First-principles data

Within r2SCAN meta-GGA, La<sub>3</sub>Mn<sub>2</sub>N<sub>6</sub> [I4/mmm, No. 139] is found to have an average interband ε₂ between 800 and 2500 nm of 7.4.
Within r2SCAN meta-GGA, TaRhGa [P-62m, No. 189] is found to have an average interband ε₂ between 800 and 2500 nm of 25.